r2SCAN+rVV10 predicts that O2 adsorbed on bare Cu(111) (coverage 1.14 per nm², intact) has a closest bonding distance of adsorbate O to surface Cu of 1.91 Å and a largest-magnitude change in O-O bond length on adsorption (signed) of 0.296 Å.